Computed values

We ran rev-vdW-DF2 on the elementary step AlI₄* → AlI₃* + I* at the Al/Sc-terminated (111) surface of Al₃Sc (remark: further bonds break past the saddle) and found that its aluminum-iodine distance in the activated complex (bond being broken) is 2.77 Å, its imaginary frequency of the transition state (magnitude, rigid slab) is 49 cm-1, its q_Bader(ads) at the TS is -0.90 e and its zero-point energy correction to the forward activation energy is -0.01 eV.
We ran PBEsol ΔSCF on r2SCAN+rVV10 geometries on a C atom (bonded to 3 H and C) of intact adsorbed acetic acid on bare a-InGaZnO₄ surface (coverage 0.86 per nm²) (remark: its lab check passed, but had no case like this; one small patch, and a learned potential made the glass; at best metastable, as a reacted form is lower) and found that its C 1s BE (vs. E_vac of the adsorbate-free surface, one-point calibration to experiment) is 290.99 eV.
When H₂S on the bare MgO(100) surface (coverage 0.71 per nm², reacted: split into SH (on Mg) and H (on O), 1 S-H bond opened) is calculated with r2SCAN+rVV10 (remark: not checked against measurements; other products may be lower), the reactive chemisorption energy, gas-phase reference (negative = exothermic) is -0.65 eV.
When gaseous AsClBr2 (name: dibromochloroarsine) is calculated with CCSD(T)//ωB97X-D3(BJ), the vertical IE is 10.25 eV.
We ran hybrid DFT (HSE06) on N on O's site next to N on O's site in α-Al2O3 in R-3c (in its lowest form at each charge) (remark: not checked against measurements) and found that its relaxation volume at charge +1, Fermi level at the top of the valence band is 5.6 Å³ and its relaxation volume in charge state +1 with the Fermi level at the conduction band minimum is 13.8 Å³.
We ran ωB97X-D3(BJ) on the gas-phase oxidative addition Rh(hfac)(CO) + SiH4 → RhH(SiH3)(hfac)(CO) (hfac: hexafluoroacetylacetonate) and found that its Hirshfeld atomic charge on rhodium in reactant 1 is 0.31 e, its r(Si-H) for the reacting bond of reactant 2 is 1.48 Å, its Si–H Mayer bond order in the second reactant (reacting bond) is 0.96 and its charge on the silicon centre in the second reactant by Hirshfeld partitioning is 0.29 e.
When the gas-phase protolysis WH2Cp2 + HCOOH → WH(HCOO)Cp2 + H2 is calculated with ωB97X-D3(BJ), the entropy of the singlet transition state relative to the separated reactants at 298 K and 1 bar is -155.9 J/(mol K) and the ZPE(TS) − ΣZPE(isolated reactants) for the singlet path is -10.2 kJ mol⁻¹.
We ran PBEsol ΔSCF on r2SCAN geometries on an O atom (bonded to 3 Hf at 2.07 to 2.21 Å; 4.2 Å into the amorphous HfO2 from the electrode's outer plane) in a stack of amorphous HfO₂ layer between (001)-oriented TaN electrodes (remark: atoms' shifts narrowly missed their lab check; one small model of the interface; the oxide's binding energies are probably too high) and found that its O 1s core-electron binding energy (CEBE) from the Fermi level, with one-line calibration to experiment is 531.53 eV.
When an isolated neutral Ca–Ga atom pair (lowest electronic state found, spin-unrestricted) is calculated with scalar-relativistic r2SCAN, the excess of α over β electrons at an interatomic distance of 0.2 Å is 3, the excess of α over β electrons at an interatomic distance of 0.25 Å is 3, the excess of α over β electrons at an interatomic distance of 0.3 Å is 1, the excess of α over β electrons at an interatomic distance of 0.35 Å is 1, the excess of α over β electrons at an interatomic distance of 0.4 Å is 1 and the excess of α over β electrons at an interatomic distance of 0.45 Å is 1.
When gaseous NH2I⁻ (doublet, in loosely held pieces, anion of: iodoamine) is calculated with ωB97X-D3(BJ), the ZPE is 0.557 eV.
When carbon outdiffusion at the molybdenum (110) surface (1.8 C atoms/nm², from its most stable site 2.15 to 4.3 Å deep to that up to 2.15 Å deep) is calculated with r2SCAN+rVV10 + harmonic transition-state theory on rescaled rev-vdW-DF2 geometries and vibrations, the log10 k (k in s⁻¹) at 200 °C is -3.5, the log10 k (k in s⁻¹) at 300 °C is -0.6 and the log10 k (k in s⁻¹) at 400 °C is 1.4.
When the aqueous half-reaction [SnCl4(H2O)2] + 2 e⁻ ⇌ [SnCl4]²⁻ + 2 H2O is calculated with PBE0-D3(BJ)/SMD//B3LYP-D4 with 12 explicit outer waters (remark: the method's mean absolute error on like measurements is 0.19 V; a species may have a lower form), the standard half-cell reduction potential versus SHE is 0.14 V.
When the gas-phase dissociative ionization e⁻ + SnCl2(thf) → SnCl(thf)⁺ + Cl + 2 e⁻ (thf: tetrahydrofuran) is calculated with r2SCAN-D4//ωB97X-D3(BJ) (remark: not checked against measurements), the thermodynamic threshold (T = 0 K) is 10.08 eV.
When NH₂ on NH-terminated θ-TaN(0001), a complete NH layer occupying the next N sites (coverage 1.12 per nm², intact) is calculated with r2SCAN+rVV10 (remark: the program warned about an electronic state; an idealized termination; at best metastable, as a reacted form is lower in r2SCAN+rVV10; a bond of the surface opens), the shortest bond length between adsorbate N and surface N is 1.42 Å, the shortest N-H···N hydrogen bond length, from surface H to acceptor N is 2.03 Å and the maximum change in N–H bond length upon adsorption is -0.006 Å.
We ran r2SCAN+rVV10 on polar orthorhombic ZrO₂ (space group Pca2₁) ((101) film at -1% biaxial strain) and found that its mean Z* of Zr is 5.38 e and its mean Z* of O is -2.69 e.
When a surface F atom (bonded to Si, and to Hf of the adsorbate; level with the adsorbate-free surface's top heavy atom) beside reacted HfCl4 (split into Cl3FHf (with F from the slab, on F) and Cl (on Si)) on F-terminated Si(111) (one F per top-layer Si atom) (coverage 0.87 per nm²) is calculated with r2SCAN ΔSCF on r2SCAN+rVV10 geometries (remark: its lab check passed, but had no case like this; an idealized termination; other products may be lower), the F 1s BE (vs. E_vac of the adsorbate-free surface, one-point calibration to experiment) is 692.52 eV.
When aqueous [Sn(H3SiO4)(OH)3(H2O)2] (distorted octahedral, singlet, ligand bound by 1 O, protonated at O ×3; ligand, in any protonation state: silicate) is calculated with B3LYP-D4/C-PCM with no outer waters, the max. harmonic vib. freq. is 3814 cm-1.
We ran r2SCAN with half a core hole on an O atom (neighbours Zn at 1.93 Å (which has 4 O), Zn at 2.08 Å (4 O), In at 2.13 Å (4 O), In at 2.48 Å (6 O); 1.81 Å from the defect) at an O vacancy (charge +2; the missing O was bonded to 4 In; nearest metals In at 2.2 Å, In at 2.5 Å, In at 2.6 Å, In at 2.6 Å and Zn at 2.9 Å) in amorphous In-Zn oxide (In:Zn = 1:3) (1 eV broadening, energy scale calibrated to ZnO's measured peak) (remark: not checked against measurements; a learned potential made the glass) and found that its cross section at the 1st of 2 maxima in the O K-edge NEXAFS spectrum is 1.21 Mb and its O K-edge absorption cross section at the 2nd of 2 peaks is 0.43 Mb.
When the gas-phase dissociative electron attachment e⁻ + Ta(NMe2) → Ta⁻ + NMe2 is calculated with ωB97M-V//ωB97X-D3(BJ) (remark: not checked against measurements; an atom's spin-orbit lowering may be too small), the thermodynamic threshold (T = 0 K) is 3.63 eV.
When an isolated pair of neutral Xe and Hf atoms (lowest electronic state found, classical scattering by the repulsive part of the potential, by centre-of-mass energy) is calculated with scalar-relativistic PBE0 (remark: not checked against measurements), the σ_m at 100 eV is 6.03 Å², the σ_m at 300 eV is 3.76 Å², the σ_m at 1000 eV is 2.11 Å² and the σ_m at 3000 eV is 1.18 Å².
We ran optB88-vdW//rev-vdW-DF2 on the reaction CCCCC* → CCCC* + C* on Ni-terminated δ-Ni2Si(100) (axes b < a < c) (remark: the same calculation in rev-vdW-DF2 missed its lab check) and found that its activation energy (E_a) relative to the adsorbed reactant state is 1.56 eV.
When gaseous HN3⁺ (doublet, cation of: hydrazoic acid) is calculated with ωB97X-D3(BJ), the harmonic vibrational wavenumber (mode 1 of 6, in increasing order) is 450 cm-1, the harmonic vibrational wavenumber (mode 2 of 6, in increasing order) is 477 cm-1, the harmonic vibrational wavenumber (mode 3 of 6, in increasing order) is 939 cm-1, the harmonic vibrational wavenumber (mode 4 of 6, in increasing order) is 1276 cm-1, the harmonic vibrational wavenumber (mode 5 of 6, in increasing order) is 2153 cm-1 and the harmonic vibrational wavenumber (mode 6 of 6, in increasing order) is 3316 cm-1.
We ran B3LYP-D4/C-PCM on the third transition state in the aqueous cleavage of the Si-O bond of Si(OSi(OH)3)F2-OSi(OH)3 (a cluster model of SiO2) by F⁻ (3 further explicit waters, etchant at 1 mol/L, associative path; at this point: 2 H transfers) and found that its silicon–oxygen separation along the bond to the leaving group is 1.800 Å and its unsigned wavenumber of the imaginary mode is 641 cm-1.
We ran r2SCAN on r2SCAN+rVV10 geometries on the reaction Si-O + HF → Si-F + H-O of one molecule with one Si-O bond in organosilicate glass (SiCOH) with two methyl groups to three Si (modelled as Si27C18O45H54) (at one 1.63 Å bond picked for a low transition state, with the attacked Si bonded to 3 O and 1 C, and the leaving O to 2 Si at an angle of 134° to the bond) (remark: the same calculation in r2SCAN+rVV10 missed its lab check on reaction energies; the glass is a bond-switching model) and found that its reaction energy relative to the gas-phase molecule and the pristine glass (negative = exothermic) is -0.26 eV.